DFT results

Calculations on FrTl2NbSe2S2 (Fmm2) with DFT (r2SCAN) yield a ρ of 5.840 g cm⁻³, an avg. NN distance r_NN of 2.670 Å, a unit cell dimension a of 10.31 Å, a b-axis lattice constant of 11.85 Å, a c-axis length of 8.818 Å and an average S nearest-neighbor distance of 2.260 Å.